DFT results

Calculations on a PtCu₃(100) slab (space group P2/m) (8.4 Å slab) with r²SCAN yield an electronic density of states near the Fermi level (within about 0.2 eV) of 0.435 states/eV per atom.
Calculations on an ordered MoSi₀.₅Ge₀.₅(100) slab (space group P2₁) (14.8 Å slab) with r²SCAN yield an electronic density of states near the Fermi level (within about 0.2 eV) of 0.636 states/eV per atom.